Calculated properties

crystal  space group  theory  computed least direct gap [eV]
platinum diselenide  P-3m1  HSE06  1.27
Ba2Cl7La  C2/c  HSE06  5.70
aluminum arsenate  I-4  HSE06  6.61
CdNaP  P4/nmm  HSE06  0.96